Calculations on Cu2HgSiS4 [I-42m] with r²SCAN yield a minimum Si–S interatomic distance of 2.15 Å, a minimum Cu–S interatomic distance of 2.30 Å and a minimum Hg–S interatomic distance of 2.57 Å.
With r²SCAN, we obtain for Cs₂SnGe₃O₉ [P6₃/m] a minimum Ge–O interatomic distance of 1.72 Å, a minimum Sn–O interatomic distance of 2.05 Å and a minimum Cs–O interatomic distance of 3.08 Å.
With r²SCAN, we obtain for La₃AgSiSe₇ [P6₃] a minimum Si–Se interatomic distance of 2.25 Å, a minimum Ag–Se interatomic distance of 2.56 Å and a minimum La–Se interatomic distance of 3.05 Å.
Calculations on Bi7Ta3O18 [C2/m] with r²SCAN yield a minimum Ta–O interatomic distance of 1.90 Å and a minimum Bi–O interatomic distance of 2.05 Å.
With r²SCAN, we obtain for Cu2SiTe2Se [Cmc21] a minimum Si–Se interatomic distance of 2.38 Å, a minimum Cu–Se interatomic distance of 2.42 Å and a minimum Si–Te interatomic distance of 2.49 Å.
With r²SCAN, we obtain for Sr2Fe2OSe2F2 [I4/mmm] a minimum Fe–O interatomic distance of 2.03 Å, a minimum Sr–F interatomic distance of 2.48 Å and a minimum Fe–Se interatomic distance of 2.71 Å.
Calculations on AgInGeS4 [I-4] with r2SCAN+rVV10 yield a minimum Ge–S interatomic distance of 2.22 Å, a minimum In–S interatomic distance of 2.48 Å and a minimum Ag–S interatomic distance of 2.53 Å.
With r2SCAN+rVV10, we obtain for Bi₂Se₃ (bismuth selenide) [P3̄m1] a minimum Bi–Se interatomic distance of 2.85 Å.
With r²SCAN, we obtain for ZnSnO₂ [C2/m] a minimum Zn–O interatomic distance of 1.93 Å and a minimum Sn–O interatomic distance of 2.11 Å.
With r²SCAN, we obtain for YAlTeO₆ [P3̄1c] a minimum Al–O interatomic distance of 1.91 Å, a minimum Te–O interatomic distance of 1.92 Å and a minimum Y–O interatomic distance of 2.30 Å.
Calculations on NdTm₃S₆ [P2₁/m] with r²SCAN yield a minimum Tm–S interatomic distance of 2.62 Å and a minimum Nd–S interatomic distance of 2.89 Å.
Calculations on MnSn2F6 [C2/c] with r2SCAN+U+rVV10 yield a minimum Mn–F interatomic distance of 2.04 Å and a minimum Sn–F interatomic distance of 2.05 Å.
With r2SCAN+rVV10, we obtain for CdTe (cadmium telluride) [P6₄22] a minimum Cd–Te interatomic distance of 2.85 Å.
With r2SCAN+rVV10, we obtain for PdSiS₃ [C2/m] a minimum Si–S interatomic distance of 2.13 Å and a minimum Pd–S interatomic distance of 2.33 Å.
With r²SCAN, we obtain for Sc₃TaO₇ [C222₁] a minimum Ta–O interatomic distance of 1.89 Å and a minimum Sc–O interatomic distance of 2.05 Å.
Calculations on KCuHfS3 [Cmcm] with r²SCAN yield a minimum Cu–S interatomic distance of 2.27 Å, a minimum Hf–S interatomic distance of 2.57 Å and a minimum K–S interatomic distance of 3.17 Å.